Calculated properties

formula; space group; theory; remark; result
Pt3Rh; Pm-3m; r²SCAN; -; formation energy -0.01 eV atom⁻¹
CuSeO3; C2/m; HSE; -; computed Eg^dir 3.14 eV
LaMn2SiC; Cmcm; r²SCAN; -; "lanthanum 5d occupation number per atom 2.3; lanthanum 4f occupation number per atom 0.2; centroid of the occupied La 4f PDOS (EF = 0) -2.19 eV; manganese 3d occupation number per atom 5.6; centroid of the occupied Mn 3d PDOS (EF = 0) -2.79 eV; silicon 3p occupation number per atom 3.2"
Y3IrSn; Cmcm; r²SCAN; -; "average Bader charge of Y 1.56 e; average Bader charge of Ir -2.68 e; average Bader charge of Sn -1.99 e"
RhY2Si3; P6_3/mmc; r²SCAN; -; "CIELAB lightness 75; CIELAB a* (+ red, − green) 2; b* coordinate in CIELAB colour space 3; CIELAB chroma C* 4"
Ga9Pd2Ba3; Immm; r²SCAN; -; worst-axis resistivity scaling figure of merit ρ0 × λ 27.8 ×10⁻¹⁶ Ω m²
RhRuHf2; Fm-3m; r²SCAN; -; "reflectivity (450 nm) 38 %; reflectivity (550 nm) 40 %; reflectivity (633 nm) 46 %; reflectivity (650 nm) 47 %"
La6GeSe4; Cmcm; HSE; -; computed electronic band gap 0.00 eV
IrFe5Ti6; Immm; r²SCAN; -; "titanium 3d occupation number per atom 2.9; centroid of the occupied Ti 3d PDOS (EF = 0) -2.22 eV; iron 3d occupation number per atom 6.9; centroid of the occupied Fe 3d PDOS (EF = 0) -1.88 eV; iridium 5d occupation number per atom 8.0; centroid of the occupied Ir 5d PDOS (EF = 0) -3.84 eV"
PtPd2Ca4; R-3m; r²SCAN; -; "real part ε1 of the complex permittivity for 633 nm light -5.5; imaginary part of the dielectric constant at a wavelength of 633 nm 15"
K5OCl; C2/c; r²SCAN+rVV10; -; formation energy -1.10 eV atom⁻¹
LaFeCoC2; I-4m2; r²SCAN; -; "nearest-neighbour Co–C distance 1.93 Å; nearest-neighbour Fe–C distance 1.93 Å; nearest-neighbour La–C distance 2.96 Å"
NpZnSr2S5; Cmc2_1; HSE; -; computed Eg^dir 2.54 eV
CoSr2O2Br2; I4/mmm; r²SCAN+U+rVV10; -; "cobalt 3d occupation number per atom 7.2; centroid of the occupied Co 3d PDOS (E_VBM = 0) -2.90 eV; oxygen 2p occupation number per atom 5.3; centroid of the occupied O 2p PDOS (E_VBM = 0) -2.49 eV; bromine 4p occupation number per atom 5.7; centroid of the occupied Br 4p PDOS (E_VBM = 0) -3.19 eV"
PuIn2KI6; R3; HSE; -; computed Eg^dir 2.00 eV
Cs2PbNb6Cl18; R-3; r²SCAN+rVV10; -; "cesium 5p occupation number per atom 6.0; centroid of the occupied Cs 5p PDOS (E_VBM = 0) -8.32 eV; lead 6s occupation number per atom 2.0; centroid of the occupied Pb 6s PDOS (E_VBM = 0) -7.38 eV; lead 6p occupation number per atom 1.2; niobium 4d occupation number per atom 3.8"
Li8N2Se; I4_1md; r²SCAN shifted to the HSE06 gap; -; "refractive index extrapolated to infinite wavelength 2.18; ε_inf 4.74; n(589 nm) 2.30; double refraction at long wavelengths 0.008; birefringence Δn at 589 nm 0.009; Abbe number Vd 13"
ordered Hf1.5Ti0.5N; Amm2; r²SCAN; elastically unstable; theoretical density 11.6 g/cc
Nb14Ba13O42; P-1; r²SCAN; -; "modulus of rigidity 102 GPa; Young modulus 260 GPa; Poisson ratio 0.27; theoretical density 6.53 g/cc; hydrostatic bulk modulus 187 GPa; universal elastic anisotropy index 0.12"
Ca6Fe2Sn7; C2/m; r²SCAN; -; computed electronic band gap 0.00 eV
AlAu2Cu4; Cmmm; r²SCAN; -; "ε2^inter(0.5 eV) 84; ε2^inter(0.75 eV) 48; ε2^inter(1 eV) 42; ε2^inter(1.25 eV) 38; ε2^inter(1.5 eV) 22; ε2^inter(2 eV) 11"
CrPd9Te2; P4/mmm; r²SCAN; -; "electric field gradient (EFG) Vzz at chromium nuclei -0.64 ×10²¹ V/m²; asymmetry parameter of the electric field gradient at Cr 0.00; absolute value of eQV_zz/h at the chromium nucleus 2.32 MHz; highest Cr NQR frequency 1.16 MHz; electric field gradient (EFG) Vzz at tellurium nuclei 4.12 ×10²¹ V/m²; asymmetry parameter of the electric field gradient at Te 0.00"
Cd3K2Cs2O5; P-1; r²SCAN; -; "electron effective mass for density of states calculations 0.36 mₑ; effective density of states in the conduction band at 300 K 5.4e+18 cm^-3; energy separation between the two lowest conduction bands 1.93 eV; hole effective mass mh* 4.6 mₑ; hole DOS mass mdh 6.3 mₑ; effective density of states for holes at T = 300 K 4e+20 cm^-3"
Zn2Ni6Fe; P-62m; r²SCAN; -; "real part ε1 of the complex permittivity for 633 nm light -7.7; imaginary part of the dielectric constant at a wavelength of 633 nm 23"
Zn2ZrCa; P4/mmm; r²SCAN; -; "zirconium 4d occupation number per atom 3.7; centroid of the occupied Zr 4d PDOS (EF = 0) -1.79 eV; zinc 3d occupation number per atom 9.9; centroid of the occupied Zn 3d PDOS (EF = 0) -7.33 eV"
Al2SbSe4; P4/nnc; r²SCAN+rVV10; -; "electric field gradient (EFG) Vzz at antimony nuclei -35.5 ×10²¹ V/m²; asymmetry parameter of the electric field gradient at Sb 0.00; absolute value of eQV_zz/h at the antimony nucleus 466 MHz; highest Sb NQR frequency 140 MHz; electric field gradient (EFG) Vzz at selenium nuclei -7.47 ×10²¹ V/m²; asymmetry parameter of the electric field gradient at Se 0.65"
CrMnCoO4; Imma; r²SCAN+U shifted to the HSE06 gap; -; "lowest photon energy with direct absorption coefficient α_dir ≥ 1 μm⁻¹ 3.03 eV; computed onset–gap separation (E_onset − E_gap) 0.11 eV; lowest photon energy with direct absorption coefficient α_dir ≥ 10 μm⁻¹ 3.26 eV; direct optical absorption coefficient α at λ = 589 nm 0.00 per μm; photovoltaic efficiency limit of a 0.5 μm film from direct optical transitions 4.1 %"
Hf7TiO16; P1; r²SCAN; -; "average Bader charge of Hf 2.74 e; average Bader charge of Ti 2.36 e; average Bader charge of O -1.34 e"
Co2Fe3TiP6O24; R3; r²SCAN+U; -; net magnetic moment μ 0.06 μB/atom
Bi9La2Ca; P4/mmm; r²SCAN+rVV10; -; "modulus of rigidity 14.0 GPa; Young modulus 38.7 GPa; Poisson ratio 0.39; theoretical density 9.94 g/cc; hydrostatic bulk modulus 56.1 GPa; universal elastic anisotropy index 1.6"
Ni2AgGa2; P4/mbm; r²SCAN; -; "reflectivity (450 nm) 48 %; reflectivity (550 nm) 54 %; reflectivity (633 nm) 56 %; reflectivity (650 nm) 54 %"
Ba2Zn3Ga5; P-4m2; r²SCAN; -; "nearest-neighbour Zn–Ga distance 2.62 Å; Zn–Zn nearest-neighbor distance 2.62 Å; Ga–Ga nearest-neighbor distance 2.68 Å; nearest-neighbour Ba–Ga distance 3.42 Å"